{"formula": "Ga2Al4Se3S3", "case": "free-standing 2D crystal", "xc": "RPBE", "remark": "doubtful: it includes the strain energy of another functional's geometry", "alloy formation energy referenced to the corresponding Ga2SeS and Al2SeS sheets [meV atom⁻¹]": -1.019}